Simulation summary

the reaction CHNH2* → NH2* + CH* on Al/Rh-terminated RhAl(110) was studied in harmonic transition-state theory on RPBE//rev-vdW-DF2, where its log10 of the forward rate constant in s⁻¹ (200 °C) equals 1.9, its log10 of the forward rate constant in s⁻¹ (300 °C) equals 3.8, its log10 of the forward rate constant in s⁻¹ (400 °C) equals 5.2 and its log10 of the backward rate constant in s⁻¹ (300 °C, per site at unit coverages) equals 7.0.
the reaction NiCp(NO)* + O* → Ni(cyclo[CCHCHCHCH])(NO)* + OH* on Ni(111) was studied in harmonic transition-state theory on optB88-vdW//rev-vdW-DF2 (remark: the same calculation in rev-vdW-DF2 missed its lab check on barriers), where its log10 of the forward rate constant in s⁻¹ (200 °C, per site at unit coverages) equals 0.7, its log10 of the forward rate constant in s⁻¹ (300 °C, per site at unit coverages) equals 2.8 and its log10 of the forward rate constant in s⁻¹ (400 °C, per site at unit coverages) equals 4.2.
Within harmonic transition-state theory on rev-vdW-DF2, BCl<sub>3</sub>* dissociation to BCl<sub>2</sub>* + Cl* at the (111) surface of iridium (remark: this method missed its lab check on barriers) is found to have a log10 of the forward rate constant in s⁻¹ (200 °C) of 11.9, a log10 of the forward rate constant in s⁻¹ (300 °C) of 12.1, a log10 of the forward rate constant in s⁻¹ (400 °C) of 12.2, a log10 of the backward rate constant in s⁻¹ (300 °C, per site at unit coverages) of 7.1 and a log10 of the reaction probability per collision from the gas (300 °C) of 0.0.
Within harmonic transition-state theory on RPBE//rev-vdW-DF2, the bond-breaking step that turns adsorbed SiF<sub>2</sub>CH<sub>3</sub> into adsorbed SiFCH<sub>3</sub> plus fluorine adatom on Co/Si-terminated CoSi(100) (remark: no saddle was found on the path) is found to have a log10 of the forward rate constant in s⁻¹ (200 °C) of 8.9, a log10 of the forward rate constant in s⁻¹ (300 °C) of 9.8 and a log10 of the forward rate constant in s⁻¹ (400 °C) of 10.5.
formation of NH<sub>2</sub>* and OH* from NH<sub>3</sub>* and O* on Al-terminated γ-TiAl(110) was studied in harmonic transition-state theory on optB88-vdW//rev-vdW-DF2 (remark: the same calculation in rev-vdW-DF2 missed its lab check on barriers; the surface itself rearranges; a lower minimum lies just before the saddle), where its log10 of the forward rate constant in s⁻¹ (200 °C, per site at unit coverages) equals -0.4, its log10 of the forward rate constant in s⁻¹ (300 °C, per site at unit coverages) equals 1.8 and its log10 of the forward rate constant in s⁻¹ (400 °C, per site at unit coverages) equals 3.2.
Within harmonic transition-state theory on rev-vdW-DF2, the reaction PtF5* → PtF4* + F* on Si-terminated PtSi(011) (axes b < a < c) (remark: this method missed its lab check on barriers; the path may rise further; only an estimate, as no saddle converged; further bonds break past the saddle) is found to have a log10 of the forward rate constant in s⁻¹ (200 °C) of 12.6, a log10 of the forward rate constant in s⁻¹ (300 °C) of 12.6, a log10 of the forward rate constant in s⁻¹ (400 °C) of 12.6 and a log10 of the backward rate constant in s⁻¹ (300 °C, per site at unit coverages) of -12.9.
CCHCO* → CHC* + CO* on Ru(10-15) was studied in harmonic transition-state theory on r2SCAN+rVV10//rev-vdW-DF2 (remark: the same calculation in rev-vdW-DF2 missed its lab check on barriers), where its log10 of the forward rate constant in s⁻¹ (200 °C) equals 11.3, its log10 of the forward rate constant in s⁻¹ (300 °C) equals 11.7, its log10 of the forward rate constant in s⁻¹ (400 °C) equals 12.1 and its log10 of the backward rate constant in s⁻¹ (300 °C, per site at unit coverages) equals 0.4.
Within harmonic transition-state theory on optB88-vdW//rev-vdW-DF2, the dissociation of adsorbed cyclo[C(CH<sub>2</sub>CH<sub>3</sub>)(SiCl<sub>3</sub>)CHCHCHCH] into adsorbed EtCp and SiCl<sub>3</sub> on the Ni-terminated δ-Ni<sub>2</sub>Si(100) surface (lattice parameters b < a < c) (remark: the same calculation in rev-vdW-DF2 missed its lab check on barriers; only an estimate, as no saddle converged) is found to have a log10 of the forward rate constant in s⁻¹ (200 °C) of -3.3, a log10 of the forward rate constant in s⁻¹ (300 °C) of -0.1, a log10 of the forward rate constant in s⁻¹ (400 °C) of 2.1, a log10 of the backward rate constant in s⁻¹ (300 °C, per site at unit coverages) of -11.7 and a log10 of the reaction probability per collision from the gas (300 °C) of -2.4.
the reaction Rh(CH2CHCH2)(CO)2* → Rh(CO)2* + CH2CHCH2* on Rh(111) was studied in harmonic transition-state theory on rev-vdW-DF2 (remark: this method missed its lab check on barriers; DFT didn't follow the whole path), where its log10 of the forward rate constant in s⁻¹ (200 °C) equals 7.6, its log10 of the forward rate constant in s⁻¹ (300 °C) equals 8.4, its log10 of the forward rate constant in s⁻¹ (400 °C) equals 9.0, its log10 of the backward rate constant in s⁻¹ (300 °C, per site at unit coverages) equals 6.9 and its log10 of the reaction probability per collision from the gas (300 °C) equals 0.0.
B–N bond cleavage in adsorbed BN, leaving B* and N*, on NbSi<sub>2</sub>(10-12) with Si termination was studied in harmonic transition-state theory on r2SCAN+rVV10//rev-vdW-DF2 (remark: the same calculation in rev-vdW-DF2 missed its lab check on barriers; the surface itself rearranges), where its log10 of the forward rate constant in s⁻¹ (200 °C) equals 2.5, its log10 of the forward rate constant in s⁻¹ (300 °C) equals 4.3, its log10 of the forward rate constant in s⁻¹ (400 °C) equals 5.7 and its log10 of the backward rate constant in s⁻¹ (300 °C, per site at unit coverages) equals 3.9.
Within harmonic transition-state theory on optB88-vdW//rev-vdW-DF2, the reaction iPr-amd* + O* → CH3CH(CH2)NC(CH3)NCH(CH3)CH3* + OH* on Co(0001) (iPr-amd: N,N'-diisopropylacetamidinate) (remark: the same calculation in rev-vdW-DF2 missed its lab check on barriers) is found to have a log10 of the forward rate constant in s⁻¹ (200 °C, per site at unit coverages) of -3.1, a log10 of the forward rate constant in s⁻¹ (300 °C, per site at unit coverages) of -0.5, a log10 of the forward rate constant in s⁻¹ (400 °C, per site at unit coverages) of 1.4 and a log10 of the backward rate constant in s⁻¹ (300 °C, per site at unit coverages) of 2.3.
Within harmonic transition-state theory on optB88-vdW//rev-vdW-DF2, N(CH<sub>3</sub>)<sub>2</sub> ligand loss, Hf(N(CH<sub>3</sub>)<sub>2</sub>)(NH<sub>3</sub>)* → Hf(NH<sub>3</sub>)* + N(CH<sub>3</sub>)<sub>2</sub>*, on the Hf/N-terminated (100) face of HfN (remark: the same calculation in rev-vdW-DF2 missed its lab check on barriers; the program warned about an electronic state) is found to have a log10 of the forward rate constant in s⁻¹ (200 °C) of -0.7, a log10 of the forward rate constant in s⁻¹ (300 °C) of 1.7, a log10 of the forward rate constant in s⁻¹ (400 °C) of 3.3 and a log10 of the backward rate constant in s⁻¹ (300 °C, per site at unit coverages) of 8.3.